{"formula": "MoSSe/HfSe₂ heterobilayer", "xc": "r2SCAN+rVV10 with HSE06 band edges", "remark": "this method failed a lab check: barrier for holes", "hole barrier from the lower sheet into the upper [eV]": -0.269}